Computed values

Calculations on WMoSe2Te2 in P3m1 (+2.25% biaxial strain in the (0001) plane, other dimensions held) with PBE+D3(BJ) (remark: doubtful) yield a conduction-band effective mass of 0.54 m_0.